Simulation summary

Compound	Space group	System	Method	Result
rock-salt MgSe	Fm-3m	+4.5% biaxial strain in the (110) plane, other dimensions held	r²SCAN	strain energy per atom 38.14 meV/atom; average of the two in-plane principal stresses (tension taken as positive) 6.085 GPa
Si (elemental silicon)	No. 206	biaxially strained by +1.5% in the (110) plane, cell otherwise fixed	spline MEAM (force field)	strain energy per atom 8.996 meV/atom; average of the two in-plane principal stresses (tension taken as positive) 4.324 GPa
SnCd2Cs2Te4	No. 12	-3% [100] uniaxial strain, lateral dimensions fixed	DFT-LDA	strain energy per atom 5.282 meV/atom; uniaxial stress (tension positive) -1.692 GPa
IrN2 (iridium dinitride)	No. 14	+1.5% [100] uniaxial strain, lateral dimensions fixed	r²SCAN	strain energy per atom 4.958 meV/atom; uniaxial stress (tension positive) 11.32 GPa
C40 CrSi2	P6222	-2.4% uniaxial strain along [0001]	GGA-PBEsol	strain energy per atom 8.794 meV/atom; uniaxial stress (tension positive) -10.25 GPa
Ga5PAs3Sb	No. 160	+1.5% uniaxial deformation along [11-20]	AM05	strain energy per atom 1.512 meV/atom; uniaxial stress (tension positive) 1.376 GPa
Sc4Se3SCl4	Fmm2	-1% biaxial strain in the (001) plane	rVV10	strain energy per atom 1.952 meV/atom; average of the two in-plane principal stresses (tension taken as positive) -1.293 GPa
SnPbTeSe	No. 11	applied [100]–[010] shear of +2.4%	GGA-PBEsol	strain energy per atom 1.590 meV/atom; τ 0.721 GPa
AlGaB3N5	No. 160	(0001)-plane biaxial strain: +0.75%	MS0	strain energy per atom 1.252 meV/atom; average of the two in-plane principal stresses (tension taken as positive) 4.530 GPa
BaSb2Al2O7	No. 155	-2.4% uniaxial deformation along [11-20]	GGA-PBEsol	strain energy per atom 2.275 meV/atom; uniaxial stress (tension positive) -1.685 GPa
Al4Ga2PNAs4	No. 8	applied [001]–[010] shear of +3%	r²SCAN	strain energy per atom 3.214 meV/atom; τ 1.719 GPa
rock salt tin monotelluride	No. 225	+1% uniaxial deformation along [110]	HISS+SOC	strain energy per atom -1.485 meV/atom; uniaxial stress (tension positive) -0.478 GPa
3R-gallium monoselenide	-	+1.6% uniaxial deformation along [11-20]	rVV10	strain energy per atom 1.505 meV/atom; uniaxial stress (tension positive) 1.162 GPa
ordered Si0.1Ge0.9	No. 119	+1.6% uniaxial deformation along [110]	GFN1-xTB (tight binding)	strain energy per atom 1.390 meV/atom; uniaxial stress (tension positive) 1.178 GPa
wurtzite cadmium(II) selenide	No. 186	(10-10)-plane biaxial strain: +2%	r²SCAN	strain energy per atom 4.973 meV/atom; average of the two in-plane principal stresses (tension taken as positive) 1.381 GPa
Ac2Lu2Te5S	Cm	-2.4% biaxial strain in the (010) plane, other dimensions held	r²SCAN	strain energy per atom 15.14 meV/atom; average of the two in-plane principal stresses (tension taken as positive) -3.232 GPa
CsInBr2	R-3m	+2.25% biaxial strain in the (0001) plane, other dimensions held	GGA-PBEsol	strain energy per atom 4.239 meV/atom; average of the two in-plane principal stresses (tension taken as positive) 0.716 GPa
CuHg2GaSe4	I-4	+2.25% shear strain between [110] and [001]	SevenNet-0 (machine-learned potential)	strain energy per atom 0.803 meV/atom; τ 0.436 GPa
zinc blende ZnO	-	-1.6% uniaxial deformation along [110]	GGA-PBEsol	strain energy per atom 1.276 meV/atom; uniaxial stress (tension positive) -1.780 GPa
ordered Sn0.25Ge0.75S	No. 6	(001)-plane biaxial strain: -2.4%	r²SCAN+rVV10	strain energy per atom 8.278 meV/atom; average of the two in-plane principal stresses (tension taken as positive) -2.645 GPa
ordered ScTe0.5Se1.5	No. 1	(010)-plane biaxial strain: -1.5%	DFT-LDA	strain energy per atom 2.877 meV/atom; average of the two in-plane principal stresses (tension taken as positive) -1.321 GPa
MgHgO2	R-3m	+2.4% uniaxial strain along [0001], other dimensions held	SevenNet-0 (machine-learned potential)	strain energy per atom 9.826 meV/atom; uniaxial stress (tension positive) 9.287 GPa
Ni2B (dinickel boride)	No. 140	(001)-plane biaxial strain: -1%	PET-MAD-S 1.6 (machine-learned potential)	strain energy per atom 2.220 meV/atom; average of the two in-plane principal stresses (tension taken as positive) -4.205 GPa
RhTiAs	No. 216	+1% uniaxial deformation along [111]	LAK	strain energy per atom 0.801 meV/atom; uniaxial stress (tension positive) 1.720 GPa